DFT results

optB88-vdW//rev-vdW-DF2 run on Ti(N(CH3)2)4(ad) → Ti(N(CH3)2)3(ad) + N(CH3)2(ad) on Al3Ti(110) (Al-terminated) (remark: this method puts whole depositions too far uphill) finished: reaction energy relative to isolated adsorbed species, without coadsorbate interactions = -1.28 eV
PBEsol run on monoclinic (P21/c) ZrO2, clamped to the polar phase's (101) plane at +2% biaxial strain, in its own lowest orientation (remark: not checked against measurements) finished: εr^S (static, mean) = 21.1, static permittivity normal to the film (at fixed strain, with its long axis at about 45° to the film's normal, its twofold axis in the film's plane and the normal within its obtuse angle) = 22.8, average ion-clamped dielectric constant ε∞ = 5.47, lowest principal static dielectric constant at constant strain = 18.5, intermediate principal static dielectric constant at constant strain = 20.9, highest principal static k value at fixed strain = 23.8
LDA run on tetragonal Hf0.5Zr0.5O2:Y,Ta (P42/nmc, 12.5% Y and 12.5% Ta relative to all cations), stress-free, one quasi-random Hf12Zr12Y4Ta4O64 cell (remark: the same calculation in r2SCAN+rVV10 missed its lab check) finished: energy above the polar orthorhombic phase (Pca2_1) = -2.1 meV per formula unit
harmonic transition-state theory on RPBE//rev-vdW-DF2 run on splitting of CH3C(C)C(CH)O* into co-products CH3C(C)CO* and CH* on the (0001) face of ruthenium finished: log10 of the forward rate constant in s⁻¹ at 200 °C = 8.1, log10 of the forward rate constant in s⁻¹ at 300 °C = 9.0, log10 of the forward rate constant in s⁻¹ at 400 °C = 9.6, lg(k_rev/s⁻¹) at 300 °C, site-normalised, unit coverages = 5.5